DFT results

With HISS, we obtain for a substitutional ruthenium impurity at the hafnium site (Ru_Hf) in monoclinic HfO2 (net spin moment: 1 μB for charge -1, 0 μB for charge -2) (remark: the host also self-traps holes; such values missed their lab check) a vertical emission energy for radiative hole capture at charge state -2 of 3.71 eV and a vertical optical ionization energy, hole to the valence band, initial charge state -1 of 5.69 eV. Calculations on the gas-phase reaction NbCp(CO)4 → Nb(CO)4 + Cp with a collision-limit estimate on ωB97M-V//PBE0-D3(BJ) with Lindemann falloff (remark: not checked against measurements) yield a log10(k_max / s⁻¹) at 300 °C in 100 Pa N2, with k_max an upper bound on the rate constant of -20.5. Calculations on the reaction [C2H3O2]* + Hf(NO3)4 → NO3* + [C2H3O2]Hf(NO3)3 at a full inhibitor layer of acetic acid (bound by AcOH + NH2* → C2H3O2* + NH3; 4.3 per nm²), less one molecule per cell, on amorphous Si3N4 with 4.3 NH2 and 4.3 NH per 100 Å² of surface (1.16 nm² of surface per supercell) with ωB97M-V//r2SCAN+rVV10 (remark: not checked against measurements; from a constrained structure, not a true saddle; its edge-sharing tetrahedra may be unusually reactive; one patch of a glass that a learned potential made; the slab has a lower form) yield an apparent activation energy relative to the separated reactants of 0.70 eV and an activation barrier from the adsorbed state of 2.32 eV. Calculations on scandium at a substitutional site (Sc_Si) in c-Si (defect charge +1, Sc relaxes away from the ideal site) with hybrid DFT (HSE06) (remark: rough, as its electronic state depends on the k-points; rough, as it relaxed to another structure than r2SCAN's; that move may be an artifact of one k-point; rough, as its distortion may be an artifact of one k-point) yield a smallest eigenvalue of the on-site force-constant matrix of Sc of 4.9 eV/Å², an intermediate principal on-site spring constant k_mid of scandium of 6.7 eV/Å² and an on-site force constant of Sc along the stiffest direction of 12.5 eV/Å². Calculations on HCOOH adsorbed on bare θ-TaN(0001), ending in Ta (coverage 1.12 per nm², intact) with r2SCAN+rVV10 (remark: the surface is metastable, as it has a lower form; at best metastable, as a reacted form is lower in r2SCAN+rVV10) yield a deformation energy of the substrate of 0.16 eV, an E_def(adsorbate) of 4.03 eV, an interaction energy of the strained adsorbate and surface in the distortion/interaction analysis of -6.96 eV, a ΔEc,nl on adsorption (nonlocal dispersion term) of -0.33 eV, a ΔZPE of adsorption of 0.00 eV and a highest harmonic wavenumber of the adsorbate of 3613 cm-1. Calculations on the reaction AlClF2* → AlClF* + F* on Al/Rh-terminated RhAl(110) with rev-vdW-DF2 (remark: this method puts whole depositions too far uphill) yield an energy of reaction with all species adsorbed separately of 0.54 eV. Calculations on the reaction Mo(MeCp)(CO)2(NO) → O* + C8H7MoNO2* (Mo(MeCp)(CO)2(NO) = dicarbonyl(methylcyclopentadienyl)(nitrosyl)molybdenum) at a full inhibitor layer of (dimethylamino)trimethylsilane (bound by SiMe3(NMe2) → SiC5H14N* + ½ H2; 2.0 per nm²), less one molecule per cell, on pristine Mo(110) (1.54 nm² of surface per supercell) with r2SCAN+rVV10 (remark: not checked against measurements; an unconfirmed saddle) yield an apparent activation energy relative to the separated reactants of -6.84 eV, an activation barrier from the adsorbed state of 0.04 eV and an increase in TS energy caused by the inhibitor, relative to the uninhibited surface, each at its best site of -0.06 eV. Calculations on gaseous Cu(C2H4)⁻ (singlet, in loosely held pieces, anion of: (ethylene)copper) with ωB97X-D3(BJ) yield a ZPVE of 1.404 eV, a min. harmonic vib. freq. of 23 cm-1 and a highest harmonic frequency ω_max of 3234 cm-1. With PBE0-D3(BJ)//ωB97X-D3(BJ), we obtain for dissociative electron ionisation of an isolated SiCl3(NSi2H6) molecule into SiCl3⁺, neutral NSi2H6 and 2 outgoing electrons (remark: not checked against measurements) a thermodynamic energy threshold E_thr at 0 K of 12.70 eV. With HSE06 (relaxed in HSE06), we obtain for oxygen interstitial (O_i) in low-density amorphous InGaZnO4, density 5.24 g/cc (at a site where it rests at charge 0 as a peroxide ion, with O bonded to Ga at 1.87 Å, Zn at 2.11 Å, and O bonded to Ga at 1.91 Å, In at 2.54 Å, Fermi level at the conduction band minimum, against ½O2) (remark: a learned potential made the glass; not checked against measurements, and a related check on crystals missed; one site in one model; a lower form of another sort isn't counted) a charged-state formation energy (q = -1) of 0.49 eV. Calculations on one impact of a neutral 8 eV He atom on pristine W(100) (incident along the normal, on a line that passes 0.42 Å from W at the top and 1.76 Å from W 1.5 Å below the top, slab at 0 K) with r2SCAN molecular dynamics (remark: not checked against measurements; one trajectory, not a mean) yield a final kinetic energy of the scattered He atom of 7.50 eV, a fraction of incident energy retained by the reflected He of 93.8 %, an angle of emergence of the backscattered He from the normal of 34 degrees and an angular deflection of the scattered helium from its initial direction of 146 degrees. Calculations on a metal with a share of the trapped electrons at an O vacancy holding one H (charge -1; with two electrons trapped on metals) in amorphous In-Ga-Zn-O (In:Ga:Zn = 1:1:2) with HSE06 ΔSCF on r2SCAN geometries (remark: not checked against measurements; a learned potential made the glass; most sites may ionize in a larger cell; some sites include a lasting rearrangement of the glass; most sites are probably less stable than at charge +1) yield a 1σ scatter in ΔEB(Zn 2p) over 6 sites where the atom is Zn of 0.20 eV.